Calculated properties

Compound  Symmetry  System  Theory  Remark  Result
AlInPSb  Pmm2  -  GGA-PBEsol  -  transverse elastic wave velocity in the polycrystal 2.545 km s⁻¹; Debye temperature derived from elastic moduli 281.8 K
ordered Sn0.25Ge0.75Se  Pm  uniaxial [010] strain of -2.4%  DFT-LDA  -  hole effective mass (harmonic mean over directions) 0.322 mₑ
ZrAl2CaO6  R32  -  GGA-PBEsol  -  calculated direct band gap 3.722 eV
BiHfLaKO6  F-43m  -  GGA-PBEsol  -  mean density of states in a window of roughly ±0.2 eV centred on E_F 0.217 states/eV per atom
Zn2HgCd3S6  Cm  -  Stillinger-Weber (force field)  -  bulk elastic modulus 68 GPa
Zn2SeTe  P-4m2  -1% uniaxial strain along [110]  Stillinger-Weber (force field)  without LO-TO splitting  highest Γ-point phonon frequency 315 1/cm
WSSe  -  ultrathin sheet  DFT-LDA  -  mean 2D Young's modulus 138.7 N/m
ordered NiGe0.25Si0.75  Pm  uniaxial [010] strain of +1%  r²SCAN  -  calculated bandgap 0.00 eV